When Mg9ZnIn2 (P4/mmm) is calculated with r2SCAN, the Zn 3d projected DOS at the Fermi level (states/eV per Zn atom) is 0.005, the In 5s projected DOS at the Fermi level (states/eV per In atom) is 0.065 and the In 5p projected DOS at the Fermi level (states/eV per In atom) is 0.63.

We ran r2SCAN on Y2Ni2Sb (P4/mbm) and found that its Y 4d projected DOS at the Fermi level (states/eV per Y atom) is 0.68, its Ni 3d projected DOS at the Fermi level (states/eV per Ni atom) is 0.44, its Sb 5s projected DOS at the Fermi level (states/eV per Sb atom) is 0.014 and its Sb 5p projected DOS at the Fermi level (states/eV per Sb atom) is 0.24.

We ran r2SCAN on monoclinic Mg2Ni2Al (C2/c) and found that its Ni 3d projected DOS at the Fermi level (states/eV per Ni atom) is 0.35 and its Al 3p projected DOS at the Fermi level (states/eV per Al atom) is 0.49.

We ran r2SCAN on tetragonal Y2Pt4ZnGe3 (P-4m2) and found that its Y 4d projected DOS at the Fermi level (states/eV per Y atom) is 0.63, its Pt 5d projected DOS at the Fermi level (states/eV per Pt atom) is 0.38, its Zn 3d projected DOS at the Fermi level (states/eV per Zn atom) is 0.012, its Ge 4s projected DOS at the Fermi level (states/eV per Ge atom) is 0.029 and its Ge 4p projected DOS at the Fermi level (states/eV per Ge atom) is 0.34.

We ran r2SCAN on tetragonal Sc2ZrZn2 (P4/mbm) and found that its Sc 3d projected DOS at the Fermi level (states/eV per Sc atom) is 0.86, its Zr 4d projected DOS at the Fermi level (states/eV per Zr atom) is 1.28 and its Zn 3d projected DOS at the Fermi level (states/eV per Zn atom) is 0.014.

We ran r2SCAN on YPd8Cu4 (I4/mmm) and found that its Y 4d projected DOS at the Fermi level (states/eV per Y atom) is 0.28, its Pd 4d projected DOS at the Fermi level (states/eV per Pd atom) is 0.40 and its Cu 3d projected DOS at the Fermi level (states/eV per Cu atom) is 0.13.

We ran r2SCAN on LaCoN3 (Cmmm) and found that its La 5d projected DOS at the Fermi level (states/eV per La atom) is 0.067, its La 4f projected DOS at the Fermi level (states/eV per La atom) is 0.028, its Co 3d projected DOS at the Fermi level (states/eV per Co atom) is 0.42 and its N 2p projected DOS at the Fermi level (states/eV per N atom) is 0.13.

We ran r2SCAN on ScHf2AgN (P4/mmm) and found that its Sc 3d projected DOS at the Fermi level (states/eV per Sc atom) is 0.47, its Hf 5d projected DOS at the Fermi level (states/eV per Hf atom) is 0.54, its Ag 4d projected DOS at the Fermi level (states/eV per Ag atom) is 0.11 and its N 2p projected DOS at the Fermi level (states/eV per N atom) is 0.037.

When hexagonal TbRe2 (P63/mmc) is calculated with r2SCAN, the Tb 5d projected DOS at the Fermi level (states/eV per Tb atom) is 0.36 and the Re 5d projected DOS at the Fermi level (states/eV per Re atom) is 0.79.

We ran r2SCAN+rVV10 on orthorhombic BaAuP (Cmcm) and found that its Ba 5d projected DOS at the Fermi level (states/eV per Ba atom) is 0.013, its Au 5d projected DOS at the Fermi level (states/eV per Au atom) is 0.001 and its P 3p projected DOS at the Fermi level (states/eV per P atom) is 0.010.

When orthorhombic BaSrIn6 (Pmm2) is calculated with r2SCAN, the Ba 5d projected DOS at the Fermi level (states/eV per Ba atom) is 0.41, the Sr 4d projected DOS at the Fermi level (states/eV per Sr atom) is 0.32, the In 5s projected DOS at the Fermi level (states/eV per In atom) is 0.067 and the In 5p projected DOS at the Fermi level (states/eV per In atom) is 0.28.

We ran r2SCAN on tetragonal Pd6PtAg (P4/mmm) and found that its Pd 4d projected DOS at the Fermi level (states/eV per Pd atom) is 1.13, its Pt 5d projected DOS at the Fermi level (states/eV per Pt atom) is 1.28 and its Ag 4d projected DOS at the Fermi level (states/eV per Ag atom) is 0.092.

We ran r2SCAN on orthorhombic Sr2Pd5Sb3 (Ibam) and found that its Sr 4d projected DOS at the Fermi level (states/eV per Sr atom) is 0.49, its Pd 4d projected DOS at the Fermi level (states/eV per Pd atom) is 0.39, its Sb 5s projected DOS at the Fermi level (states/eV per Sb atom) is 0.050 and its Sb 5p projected DOS at the Fermi level (states/eV per Sb atom) is 0.71.

We ran r2SCAN on Y4PtAsS2 (P2/m) and found that its Y 4d projected DOS at the Fermi level (states/eV per Y atom) is 0.76, its Pt 5d projected DOS at the Fermi level (states/eV per Pt atom) is 0.17, its As 4s projected DOS at the Fermi level (states/eV per As atom) is 0.005, its As 4p projected DOS at the Fermi level (states/eV per As atom) is 0.088 and its S 3p projected DOS at the Fermi level (states/eV per S atom) is 0.048.

When tetragonal Hf2TaSn (P4/mmm) is calculated with r2SCAN, the Hf 5d projected DOS at the Fermi level (states/eV per Hf atom) is 0.57, the Ta 5d projected DOS at the Fermi level (states/eV per Ta atom) is 0.76, the Sn 5s projected DOS at the Fermi level (states/eV per Sn atom) is 0.015 and the Sn 5p projected DOS at the Fermi level (states/eV per Sn atom) is 0.19.

When Hf3TiRu2 (P4/mmm) is calculated with r2SCAN, the Hf 5d projected DOS at the Fermi level (states/eV per Hf atom) is 0.57, the Ti 3d projected DOS at the Fermi level (states/eV per Ti atom) is 1.16 and the Ru 4d projected DOS at the Fermi level (states/eV per Ru atom) is 0.24.